wurtzite Al$_{0.75}$Sc$_{0.25}$N with substitutional Zn (8.33% of cations) and substitutional O (8.33% of anions), zero external stress, single Al$_{32}$Sc$_{12}$Zn$_{4}$N$_{44}$O$_{4}$ SQS cell, concerted ferroelectric switching via layered hexagonal geometry by DFT-LDA -> spontaneous polarization (half the charge switched along c) 113.3 μC/cm²
wurtzite GaN with Y on 16.7% of the cation sites, stress-free, one quasi-random Ga40Y8N48 cell, uniform polarization reversal through the layered hexagonal structure by GGA-PBEsol -> spontaneous polarization (half the charge switched along c) 120.4 μC/cm²